Calculated properties

[HSE06 on r2SCAN geometries] amorphous indium-gallium oxide (2:1 In:Ga), O atom (bonded to 4 In at 2.13 to 2.26 Å), defect-free, quenched sample 5 (remark: such values missed their lab check; a learned potential made the glass): quadrupole coupling C_Q of ¹⁷O = 2.11 MHz
[HSE06 on r2SCAN geometries] amorphous gallium-zinc oxide (2:1 Ga:Zn), O atom (bonded to 1 Ga and 2 Zn; 3.42 Å from the defect) at an O vacancy (charge +2; the missing O was bonded to 2 Ga and 1 Zn; nearest metals Zn at 1.9 Å, Ga at 2.5 Å, Ga at 2.8 Å, Ga at 2.8 Å and Ga at 3.2 Å) (remark: such values missed their lab check; a learned potential made the glass; the sign means little, as η is near 1): quadrupole coupling C_Q of ¹⁷O = 5.23 MHz